{"compound": "Rb2Sc2ZrS6", "space_group": "C2/m", "method": "r²SCAN+rVV10 shifted to the HSE06 gap", "calculated absorption onset relative to the band gap [eV]": 0.73, "direct absorption edge (α = 10 μm⁻¹) [eV]": 3.27, "direct-transition absorption coefficient α(589 nm) [per μm]": 0.00, "theoretical maximum power conversion efficiency of a 0.5 μm thick solar cell from direct absorption [%]": 2.1}
{"compound": "Tl₂ZnSnBr₆", "space_group": "No. 148", "method": "r²SCAN+rVV10 shifted to the HSE06 gap", "calculated absorption onset relative to the band gap [eV]": 0.51, "direct absorption edge (α = 10 μm⁻¹) [eV]": 2.94, "direct-transition absorption coefficient α(589 nm) [per μm]": 0.00, "theoretical maximum power conversion efficiency of a 0.5 μm thick solar cell from direct absorption [%]": 5.0}
{"compound": "C₁₆H₁₂N₆O₆", "space_group": "No. 14", "method": "r²SCAN+rVV10 shifted to the HSE06 gap", "calculated absorption onset relative to the band gap [eV]": 0.07, "direct absorption edge (α = 10 μm⁻¹) [eV]": 3.12, "direct-transition absorption coefficient α(589 nm) [per μm]": 0.00, "theoretical maximum power conversion efficiency of a 0.5 μm thick solar cell from direct absorption [%]": 12.3}
{"compound": "LaZn₃P₃", "space_group": "No. 176", "method": "r²SCAN shifted to the HSE06 gap", "calculated absorption onset relative to the band gap [eV]": 0.48, "direct absorption edge (α = 10 μm⁻¹) [eV]": 1.95, "direct-transition absorption coefficient α(589 nm) [per μm]": 11, "theoretical maximum power conversion efficiency of a 0.5 μm thick solar cell from direct absorption [%]": 19.5}
{"compound": "stannite-type CuZn₂InS₄", "method": "r²SCAN shifted to the HSE06 gap", "calculated absorption onset relative to the band gap [eV]": 0.03, "direct absorption edge (α = 10 μm⁻¹) [eV]": 3.29, "direct-transition absorption coefficient α(589 nm) [per μm]": 1.4, "theoretical maximum power conversion efficiency of a 0.5 μm thick solar cell from direct absorption [%]": 20.3}
{"compound": "YBi2S4Cl", "space_group": "C2/m", "method": "r²SCAN+rVV10 shifted to the HSE06 gap", "calculated absorption onset relative to the band gap [eV]": 0.49, "direct absorption edge (α = 10 μm⁻¹) [eV]": 3.39, "direct-transition absorption coefficient α(589 nm) [per μm]": 0.00, "theoretical maximum power conversion efficiency of a 0.5 μm thick solar cell from direct absorption [%]": 4.9}
{"compound": "CsCuTiSe₃", "space_group": "No. 11", "method": "r²SCAN+rVV10 shifted to the HSE06 gap", "calculated absorption onset relative to the band gap [eV]": 0.15, "direct absorption edge (α = 10 μm⁻¹) [eV]": 1.73, "direct-transition absorption coefficient α(589 nm) [per μm]": 25, "theoretical maximum power conversion efficiency of a 0.5 μm thick solar cell from direct absorption [%]": 21.0}
{"compound": "Cs₂CaPaSe₄", "space_group": "No. 10", "method": "r²SCAN+rVV10 shifted to the HSE06 gap", "calculated absorption onset relative to the band gap [eV]": 0.32, "direct absorption edge (α = 10 μm⁻¹) [eV]": 4.34, "direct-transition absorption coefficient α(589 nm) [per μm]": 0.065, "theoretical maximum power conversion efficiency of a 0.5 μm thick solar cell from direct absorption [%]": 9.4}
{"compound": "Ta₃SeCl₇", "space_group": "No. 156", "method": "r²SCAN+rVV10 shifted to the HSE06 gap", "calculated absorption onset relative to the band gap [eV]": 0.00, "direct absorption edge (α = 10 μm⁻¹) [eV]": 1.80, "direct-transition absorption coefficient α(589 nm) [per μm]": 8.0, "theoretical maximum power conversion efficiency of a 0.5 μm thick solar cell from direct absorption [%]": 27.0}
{"compound": "Na4RuN3", "space_group": "Cc", "method": "r²SCAN shifted to the HSE06 gap", "calculated absorption onset relative to the band gap [eV]": 0.06, "direct absorption edge (α = 10 μm⁻¹) [eV]": 1.82, "direct-transition absorption coefficient α(589 nm) [per μm]": 2.6, "theoretical maximum power conversion efficiency of a 0.5 μm thick solar cell from direct absorption [%]": 17.9}
{"compound": "Rb₂YScTe₄", "space_group": "No. 10", "method": "r²SCAN+rVV10 shifted to the HSE06 gap", "calculated absorption onset relative to the band gap [eV]": 0.60, "direct absorption edge (α = 10 μm⁻¹) [eV]": 2.57, "direct-transition absorption coefficient α(589 nm) [per μm]": 0.40, "theoretical maximum power conversion efficiency of a 0.5 μm thick solar cell from direct absorption [%]": 14.1}
{"compound": "Cs₂Sc₂PaTe₆", "space_group": "No. 12", "method": "r²SCAN+rVV10 shifted to the HSE06 gap", "calculated absorption onset relative to the band gap [eV]": 0.38, "direct absorption edge (α = 10 μm⁻¹) [eV]": 3.45, "direct-transition absorption coefficient α(589 nm) [per μm]": 1.6, "theoretical maximum power conversion efficiency of a 0.5 μm thick solar cell from direct absorption [%]": 11.7}
{"compound": "SrLuCuTe3", "space_group": "Cmcm", "method": "r²SCAN+rVV10 shifted to the HSE06 gap", "calculated absorption onset relative to the band gap [eV]": 0.74, "direct absorption edge (α = 10 μm⁻¹) [eV]": 2.99, "direct-transition absorption coefficient α(589 nm) [per μm]": 1.6, "theoretical maximum power conversion efficiency of a 0.5 μm thick solar cell from direct absorption [%]": 16.3}
{"compound": "Ag₃TaBr₂Cl₆", "space_group": "No. 12", "method": "r²SCAN+rVV10 shifted to the HSE06 gap", "calculated absorption onset relative to the band gap [eV]": 0.10, "direct absorption edge (α = 10 μm⁻¹) [eV]": 2.39, "direct-transition absorption coefficient α(589 nm) [per μm]": 0.00, "theoretical maximum power conversion efficiency of a 0.5 μm thick solar cell from direct absorption [%]": 16.8}
{"compound": "CaPb₄Te₅", "space_group": "No. 139", "method": "r²SCAN shifted to the HSE06 gap+SOC", "calculated absorption onset relative to the band gap [eV]": 0.02, "direct absorption edge (α = 10 μm⁻¹) [eV]": 1.02, "direct-transition absorption coefficient α(589 nm) [per μm]": 82, "theoretical maximum power conversion efficiency of a 0.5 μm thick solar cell from direct absorption [%]": 13.5}
{"compound": "HgP2", "space_group": "P43212", "method": "r²SCAN shifted to the HSE06 gap", "calculated absorption onset relative to the band gap [eV]": 0.17, "direct absorption edge (α = 10 μm⁻¹) [eV]": 2.28, "direct-transition absorption coefficient α(589 nm) [per μm]": 1.7, "theoretical maximum power conversion efficiency of a 0.5 μm thick solar cell from direct absorption [%]": 20.8}
{"compound": "CsRb₂SbSe₄", "space_group": "No. 82", "method": "r²SCAN+rVV10 shifted to the HSE06 gap", "calculated absorption onset relative to the band gap [eV]": 0.35, "direct absorption edge (α = 10 μm⁻¹) [eV]": 3.16, "direct-transition absorption coefficient α(589 nm) [per μm]": 0.00, "theoretical maximum power conversion efficiency of a 0.5 μm thick solar cell from direct absorption [%]": 4.6}
{"compound": "Cs₂NaMn(CN)₆", "space_group": "No. 14", "method": "r²SCAN shifted to the HSE06 gap", "calculated absorption onset relative to the band gap [eV]": 0.10, "direct absorption edge (α = 10 μm⁻¹) [eV]": 5.24, "direct-transition absorption coefficient α(589 nm) [per μm]": 0.00, "theoretical maximum power conversion efficiency of a 0.5 μm thick solar cell from direct absorption [%]": 2.8}
{"compound": "LaTmS3", "space_group": "Pnma", "method": "r²SCAN shifted to the HSE06 gap", "remark": "4f levels left out", "calculated absorption onset relative to the band gap [eV]": 0.90, "direct absorption edge (α = 10 μm⁻¹) [eV]": 3.53, "direct-transition absorption coefficient α(589 nm) [per μm]": 0.21, "theoretical maximum power conversion efficiency of a 0.5 μm thick solar cell from direct absorption [%]": 10.0}
{"compound": "CdP₄", "space_group": "No. 14", "method": "r²SCAN shifted to the HSE06 gap", "calculated absorption onset relative to the band gap [eV]": 0.32, "direct absorption edge (α = 10 μm⁻¹) [eV]": 2.33, "direct-transition absorption coefficient α(589 nm) [per μm]": 7.1, "theoretical maximum power conversion efficiency of a 0.5 μm thick solar cell from direct absorption [%]": 22.7}
{"compound": "C₁₂H₃₆Br₂P₄Tc", "space_group": "No. 121", "method": "r²SCAN+rVV10 shifted to the HSE06 gap", "calculated absorption onset relative to the band gap [eV]": 0.98, "direct absorption edge (α = 10 μm⁻¹) [eV]": 4.71, "direct-transition absorption coefficient α(589 nm) [per μm]": 0.00, "theoretical maximum power conversion efficiency of a 0.5 μm thick solar cell from direct absorption [%]": 1.0}
{"compound": "BiCrSe₃", "space_group": "No. 11", "method": "r²SCAN+rVV10 shifted to the HSE06 gap", "calculated absorption onset relative to the band gap [eV]": 0.09, "direct absorption edge (α = 10 μm⁻¹) [eV]": 1.52, "direct-transition absorption coefficient α(589 nm) [per μm]": 17, "theoretical maximum power conversion efficiency of a 0.5 μm thick solar cell from direct absorption [%]": 19.9}
{"compound": "WMoS4", "space_group": "Amm2", "method": "r²SCAN+rVV10 shifted to the HSE06 gap", "calculated absorption onset relative to the band gap [eV]": 0.62, "direct absorption edge (α = 10 μm⁻¹) [eV]": 2.26, "direct-transition absorption coefficient α(589 nm) [per μm]": 0.00, "theoretical maximum power conversion efficiency of a 0.5 μm thick solar cell from direct absorption [%]": 12.7}
{"compound": "CuInSeS", "space_group": "No. 9", "method": "r²SCAN shifted to the HSE06 gap", "calculated absorption onset relative to the band gap [eV]": 0.02, "direct absorption edge (α = 10 μm⁻¹) [eV]": 2.17, "direct-transition absorption coefficient α(589 nm) [per μm]": 9.4, "theoretical maximum power conversion efficiency of a 0.5 μm thick solar cell from direct absorption [%]": 30.7}